r2SCAN with a full core hole run on amorphous InGaZnO4 (cooled at 3 K/ps), O atom (neighbours Ga at 1.77 Å (which has 4 O), In at 2.01 Å (5 O)), defect-free, quenched sample 7, 1 eV broadening, energy scale calibrated to ZnO's measured peak (remark: not checked against measurements; a learned potential made the glass) finished: σ_peak (O K-edge absorption, 1st of 2 peaks) = 0.92 Mb, X-ray absorption cross-section σ at the 2nd of 2 O K-edge peaks = 0.64 Mb
LAK with a full core hole on r2SCAN geometries run on amorphous Ga-Zn-O with Ga:Zn = 1:1, O atom (neighbours Ga at 1.85 Å (which has 4 O), Zn at 1.92 Å (4 O), Zn at 2.04 Å (5 O)), quenched sample no. 2, free of defects, convolved with a 1 eV broadening function, energies calibrated on the observed peak of ZnO (remark: not checked against measurements; a learned potential made the glass) finished: σ_peak (O K-edge absorption, 1st of 4 peaks) = 1.06 Mb, X-ray absorption cross-section σ at the 2nd of 4 O K-edge peaks = 0.52 Mb, oxygen K-edge X-ray absorption cross section at peak 3 of 4 = 0.49 Mb, σ_abs at the 4th of 4 O K-edge maxima = 0.43 Mb
r2SCAN with half a core hole run on amorphous In-Ga-Zn oxide (In:Ga:Zn = 1:4:1), mean spectrum of 8 random O atoms, defect-free, quenched sample 7, 1 eV broadening, energy scale calibrated to ZnO's measured peak (remark: not checked against measurements; a learned potential made the glass) finished: σ_peak (O K-edge absorption, 1st of 2 peaks) = 0.95 Mb, X-ray absorption cross-section σ at the 2nd of 2 O K-edge peaks = 0.98 Mb
LAK with a full core hole on r2SCAN geometries run on amorphous mixed oxide of indium, gallium and zinc in the atomic proportions 1:2:1, O atom (neighbours Ga at 1.78 Å (which has 4 O), Ga at 1.80 Å (4 O); 3.77 Å from the defect) at an O vacancy (charge 0; the missing O was bonded to 1 In and 2 Ga; nearest metals Ga at 1.4 Å, Ga at 1.5 Å, In at 3.3 Å, In at 3.4 Å and Ga at 3.5 Å), spectrum broadened by 1 eV, photon energies calibrated using the experimental ZnO peak (remark: not checked against measurements; a learned potential made the glass; includes a lasting rearrangement of the glass) finished: σ_peak (O K-edge absorption, 1st of 4 peaks) = 0.94 Mb, X-ray absorption cross-section σ at the 2nd of 4 O K-edge peaks = 0.79 Mb, oxygen K-edge X-ray absorption cross section at peak 3 of 4 = 0.43 Mb, σ_abs at the 4th of 4 O K-edge maxima = 0.43 Mb
r2SCAN with half a core hole run on amorphous In-Ga-Zn oxide (In:Ga:Zn = 1:3:6), O atom (neighbours Ga at 1.94 Å (which has 4 O), Zn at 1.96 Å (4 O), Zn at 1.97 Å (4 O), Zn at 2.01 Å (3 O); 2.57 Å from the defect) at an O vacancy (charge +2; the missing O was bonded to 4 Zn; nearest metals Zn at 2.4 Å, Zn at 2.8 Å, Zn at 3.0 Å, Zn at 3.1 Å and Ga at 3.6 Å), 1 eV broadening, energy scale calibrated to ZnO's measured peak (remark: not checked against measurements; a learned potential made the glass; includes a lasting rearrangement of the glass) finished: σ_peak (O K-edge absorption, 1st of 3 peaks) = 0.92 Mb, X-ray absorption cross-section σ at the 2nd of 3 O K-edge peaks = 1.27 Mb, oxygen K-edge X-ray absorption cross section at peak 3 of 3 = 0.56 Mb
r2SCAN with half a core hole run on amorphous mixed oxide of indium, gallium and zinc in the atomic proportions 1:3:2, O atom (neighbours Ga at 1.90 Å (which has 4 O), Zn at 2.10 Å (4 O), In at 2.22 Å (5 O), In at 2.26 Å (6 O); 2.76 Å from the defect) at an O vacancy (charge +2; the missing O was bonded to 2 In, 1 Ga and 1 Zn; nearest metals Zn at 2.2 Å, In at 2.3 Å, In at 2.3 Å, Ga at 2.9 Å and Ga at 3.2 Å), spectrum broadened by 1 eV, photon energies calibrated using the experimental ZnO peak (remark: not checked against measurements; a learned potential made the glass) finished: σ_peak (O K-edge absorption, 1st of 4 peaks) = 1.09 Mb, X-ray absorption cross-section σ at the 2nd of 4 O K-edge peaks = 1.22 Mb, oxygen K-edge X-ray absorption cross section at peak 3 of 4 = 0.62 Mb, σ_abs at the 4th of 4 O K-edge maxima = 0.51 Mb
r2SCAN with half a core hole run on amorphous mixed oxide of indium, gallium and zinc in the atomic proportions 2:2:1, O atom (neighbours Ga at 1.83 Å (which has 4 O), Zn at 1.99 Å (4 O), In at 2.18 Å (6 O)), quenched sample no. 8, free of defects, convolved with a 1 eV broadening function, energies calibrated on the observed peak of ZnO (remark: not checked against measurements; a learned potential made the glass) finished: σ_peak (O K-edge absorption, 1st of 2 peaks) = 0.95 Mb, X-ray absorption cross-section σ at the 2nd of 2 O K-edge peaks = 1.12 Mb
LAK with a full core hole on r2SCAN geometries run on amorphous mixed oxide of indium, gallium and zinc in the atomic proportions 5:1:6, O atom (neighbours Zn at 2.03 Å (which has 5 O), In at 2.15 Å (5 O), In at 2.16 Å (6 O), In at 2.21 Å (5 O)), quenched sample no. 5, free of defects, convolved with a 1 eV broadening function, energies calibrated on the observed peak of ZnO (remark: not checked against measurements; a learned potential made the glass) finished: σ_peak (O K-edge absorption, 1st of 4 peaks) = 0.85 Mb, X-ray absorption cross-section σ at the 2nd of 4 O K-edge peaks = 0.81 Mb, oxygen K-edge X-ray absorption cross section at peak 3 of 4 = 0.65 Mb, σ_abs at the 4th of 4 O K-edge maxima = 0.36 Mb
LAK with a full core hole on r2SCAN geometries run on amorphous In-Zn-O with In:Zn = 1:1, O atom (neighbours In at 2.08 Å (which has 5 O), In at 2.12 Å (6 O), In at 2.12 Å (6 O)), quenched sample no. 5, free of defects, convolved with a 1 eV broadening function, energies calibrated on the observed peak of ZnO (remark: not checked against measurements; a learned potential made the glass) finished: σ_peak (O K-edge absorption, 1st of 2 peaks) = 1.12 Mb, X-ray absorption cross-section σ at the 2nd of 2 O K-edge peaks = 0.91 Mb
r2SCAN with a full core hole run on amorphous In-Zn-O with In:Zn = 1:5, O atom (neighbours Zn at 2.02 Å (which has 4 O), Zn at 2.03 Å (4 O), In at 2.10 Å (5 O), In at 2.23 Å (5 O)), quenched sample no. 4, free of defects, convolved with a 1 eV broadening function, energies calibrated on the observed peak of ZnO (remark: not checked against measurements; a learned potential made the glass) finished: σ_peak (O K-edge absorption, 1st of 4 peaks) = 0.99 Mb, X-ray absorption cross-section σ at the 2nd of 4 O K-edge peaks = 0.76 Mb, oxygen K-edge X-ray absorption cross section at peak 3 of 4 = 0.50 Mb, σ_abs at the 4th of 4 O K-edge maxima = 0.40 Mb
r2SCAN with half a core hole run on amorphous In-Ga-O with In:Ga = 1:2, O atom (neighbours Ga at 1.82 Å (which has 4 O), In at 2.13 Å (5 O), In at 2.15 Å (6 O)), quenched sample no. 2, free of defects, convolved with a 1 eV broadening function, energies calibrated on the observed peak of ZnO (remark: not checked against measurements; a learned potential made the glass) finished: σ_peak (O K-edge absorption, 1st of 2 peaks) = 1.22 Mb, X-ray absorption cross-section σ at the 2nd of 2 O K-edge peaks = 1.09 Mb
LAK with a full core hole on r2SCAN geometries run on amorphous Ga-Zn oxide (Ga:Zn = 5:1), O atom (neighbours Ga at 1.78 Å (which has 4 O), Ga at 1.87 Å (5 O), Ga at 2.09 Å (6 O)), defect-free, quenched sample 7, 1 eV broadening, energy scale calibrated to ZnO's measured peak (remark: not checked against measurements; a learned potential made the glass) finished: σ_peak (O K-edge absorption, 1st of 2 peaks) = 1.06 Mb, X-ray absorption cross-section σ at the 2nd of 2 O K-edge peaks = 0.79 Mb
r2SCAN with half a core hole run on amorphous In-Ga oxide (In:Ga = 3:1), O atom (of a hydroxyl; neighbours In at 2.24 Å (which has 6 O), In at 2.28 Å (5 O), In at 2.33 Å (6 O); H at 1.004 Å; 1.0 Å from the defect) at interstitial H (charge +1; as a hydroxyl; nearest metals In at 2.6 Å, In at 2.6 Å, In at 2.6 Å, In at 2.8 Å and In at 3.2 Å), 1 eV broadening, energy scale calibrated to ZnO's measured peak (remark: not checked against measurements; a learned potential made the glass; includes a lasting rearrangement of the glass) finished: σ_peak (O K-edge absorption, 1st of 3 peaks) = 0.69 Mb, X-ray absorption cross-section σ at the 2nd of 3 O K-edge peaks = 1.21 Mb, oxygen K-edge X-ray absorption cross section at peak 3 of 3 = 1.29 Mb
r2SCAN with half a core hole run on amorphous In-Zn-O with In:Zn = 2:1, mean spectrum of 64 random O atoms, no defects present, broadening width 1 eV, energy scale anchored to the peak measured in ZnO (remark: not checked against measurements; a learned potential made the glass) finished: σ_peak (O K-edge absorption, 1st of 2 peaks) = 0.95 Mb, X-ray absorption cross-section σ at the 2nd of 2 O K-edge peaks = 0.87 Mb
r2SCAN with a full core hole run on amorphous mixed oxide of indium, gallium and zinc in the atomic proportions 3:1:1, O atom (neighbours Ga at 1.90 Å (which has 4 O), Zn at 2.01 Å (4 O), In at 2.17 Å (5 O), In at 2.28 Å (6 O)), quenched sample no. 6, free of defects, convolved with a 1 eV broadening function, energies calibrated on the observed peak of ZnO (remark: not checked against measurements; a learned potential made the glass) finished: σ_peak (O K-edge absorption, 1st of 3 peaks) = 1.51 Mb, X-ray absorption cross-section σ at the 2nd of 3 O K-edge peaks = 0.70 Mb, oxygen K-edge X-ray absorption cross section at peak 3 of 3 = 0.42 Mb
LAK with a full core hole on r2SCAN geometries run on amorphous In-Zn-O with In:Zn = 1:2, O atom (of a hydroxyl; neighbours Zn at 1.89 Å (which has 4 O), Zn at 1.94 Å (4 O), Zn at 2.05 Å (4 O); H at 1.060 Å; 1.06 Å from the defect) at interstitial H (charge +1; as a hydroxyl; nearest metals Zn at 2.4 Å, Zn at 2.4 Å, Zn at 2.5 Å, Zn at 2.6 Å and In at 2.6 Å), spectrum broadened by 1 eV, photon energies calibrated using the experimental ZnO peak (remark: not checked against measurements; a learned potential made the glass) finished: σ_peak (O K-edge absorption, 1st of 3 peaks) = 1.04 Mb, X-ray absorption cross-section σ at the 2nd of 3 O K-edge peaks = 1.39 Mb, oxygen K-edge X-ray absorption cross section at peak 3 of 3 = 0.49 Mb